DFT results

[transition-state theory on HSE06-D3(BJ)//r²SCAN+rVV10] a-Al₂O₃ slab with 7.2 surface OH per nm², Mo(CO)6 adsorbed on a full inhibitor layer of acetylacetone (enol) (bound by Hacac + OH* → C5H7O2* + H2O; 3.6 per nm²), 1.11 nm² slab cell, gas phase at 10 Pa (remark: not checked against measurements; one patch of a glass that a learned potential made; the slab has a lower form; with estimated vibrations): lg θeq for molecular adsorption at 250 °C, with no reactions considered = -8.5
[transition-state theory on ωB97M-V//r²SCAN+rVV10] a-SiO₂ slab with 4.1 surface OH per nm², methoxo(methyl)bis(methylcyclopentadienyl)hafnium adsorbed on a full inhibitor layer of (dimethylamino)trimethylsilane (bound by SiMe3(NMe2) + H* → SiC3H9* + C2H7N; 2.8 per nm²), 1.45 nm² slab cell, gas phase at 10 Pa (remark: not checked against measurements; one patch of a glass that a learned potential made; the slab has a lower form; with estimated vibrations): lg θeq for molecular adsorption at 250 °C, with no reactions considered = -7.6
[transition-state theory on r²SCAN+rVV10] bare W(110) surface, tetraisopropoxohafnium adsorbed on a full inhibitor layer of bis(dimethylamino)dimethylsilane (bound by SiMe2(NMe2)2 → SiC4H12N* + C2H6N*; 1.3 per nm²), less one molecule per cell,, 1.48 nm² slab cell, gas phase at 10 Pa (remark: not checked against measurements; with estimated vibrations): lg θeq for molecular adsorption at 250 °C, with no reactions considered = 0.0
[transition-state theory on optB88-vdW//r²SCAN+rVV10] bare Mo(110) surface, tetrakis(dimethylamido)hafnium adsorbed on a full inhibitor layer of acetylacetone (enol) (bound by Hacac → C5H7O2* + ½ H2; 3.3 per nm²), 1.54 nm² slab cell, gas phase at 10 Pa (remark: not checked against measurements; with estimated vibrations): lg θeq for molecular adsorption at 250 °C, with no reactions considered = -7.1
[transition-state theory on r²SCAN+rVV10] bare TiN(100), RuO4 adsorbed on a full inhibitor layer of trimethoxy(propyl)silane (bound by Si(nPr)(OMe)3 → SiC5H13O2* + CH3O*; 1.7 per nm²), 1.78 nm² cell, gas at 10 Pa (remark: not checked against measurements; with estimated vibrations): lg θeq for molecular adsorption at 250 °C, with no reactions considered = 0.0
[transition-state theory on optB88-vdW//r²SCAN+rVV10] bare Ru(0001) surface, tricarbonyl(trimethylenemethane)ruthenium adsorbed on a full inhibitor layer of N,N-dimethylaniline (bound by PhNMe2 → C8H10N* + ½ H2; 1.9 per nm²), 1.57 nm² slab cell, gas phase at 10 Pa (remark: not checked against measurements; with estimated vibrations): lg θeq for molecular adsorption at 250 °C, with no reactions considered = -8.0
[transition-state theory on ωB97M-V//r²SCAN+rVV10] amorphous Si₃N₄ with 4.3×10¹⁴ cm⁻² NH₂ and 4.3×10¹⁴ cm⁻² NH, tetrakis(dimethylamido)hafnium adsorbed on a full inhibitor layer of trichloro(propyl)silane (bound by Si(nPr)Cl3 + H* → SiC3H7Cl2* + HCl; 2.6 per nm²), 1.16 nm² slab cell, gas phase at 10 Pa (remark: not checked against measurements; one patch of a glass that a learned potential made; the slab has a lower form; with estimated vibrations): lg θeq for molecular adsorption at 250 °C, with no reactions considered = -7.1
[transition-state theory on HSE06-D3(BJ)//r²SCAN+rVV10] amorphous HfO2 with 6.7 OH per nm², bis(dimethylamino)dimethylsilane adsorbed, 1.19 nm² cell, gas at 10 Pa (remark: not checked against measurements; one patch of a glass that a learned potential made): lg θeq for molecular adsorption at 250 °C, with no reactions considered = -3.9
[transition-state theory on r²SCAN+rVV10] bare Cu(100) surface, MoOCl4 adsorbed, 1.01 nm² slab cell, gas phase at 10 Pa (remark: a structure isn't fully relaxed): lg θeq for molecular adsorption at 250 °C, with no reactions considered = 0.0